formula  symmetry  system  method  remark  result
In5GaP4Sb2  P3m1  -  DFT-r2SCAN  -  enthalpy of formation -0.26 eV/atom
Ca3BeN2O  P4/mmm  on the lattice of Sr3BeN2O  DFT-HSE06  -  calculated smallest direct gap 1.761 eV
cesium sodium arsenide (CsNa2As)  R3m, No. 160  -  DFT-PBEsol  without LO-TO splitting  ω_max(Γ) 205 1/cm
hafnium nickel silicide (HfNi2Si2)  I4/mmm, No. 139  -  MS-PBEl  -  enthalpy of formation -0.72 eV/atom